## InGaZnO4 in the amorphous state, H atom (neighbours Zn at 1.67 Å (which has 3 O), Zn at 1.70 Å (3 O); nearest O at 2.47 and 2.49 Å) at an O vacancy holding one H (charge 0; as H on metal; the missing O was bonded to 2 Ga and 2 Zn; nearest metals Zn at 1.7 Å, Zn at 2.0 Å, Ga at 2.2 Å, Ga at 2.4 Å and Zn at 3.4 Å)
DFT (r2SCAN) results
remark: a learned potential made the glass; this form is never the stable one in HSE06
net s spin on the atom (in its PAW sphere): 0.003 electrons